First-principles data

compound; space group; system; method; result
Ti2TaRu6Al3; P-3m1; neutral titanium antisite on the aluminum site (site 1 of 2), vs. pure elements, 36 atoms/cell; r2SCAN+SOC; formation energy -0.2 eV
Sc2MnRh3 (010) surface; Cmmm; 13.1 Å thin film; HSEsol; magnetic moment per atom 0.8 μB per atom